{"compound": "Y2Au4ZnGa3", "space_group": "C222", "system": "Ni substituting for Au (site 2 of 3), 1 in 12", "method": "r²SCAN+rVV10", "DOS within ~0.4 eV of EF [states/eV per atom]": 0.456}
{"compound": "Pt6PdSn", "space_group": "P4/mmm, #123", "method": "LDA", "DOS within ~0.4 eV of EF [states/eV per atom]": 1.023}
{"compound": "V5W11", "space_group": "P4/mmm, #123", "method": "SOGGA", "DOS within ~0.4 eV of EF [states/eV per atom]": 0.515}
{"compound": "TiV3", "space_group": "Fm-3m, #225", "system": "hafnium dopant on a titanium site (Hf_Ti), 1 in 8", "method": "OFR2", "DOS within ~0.4 eV of EF [states/eV per atom]": 1.789}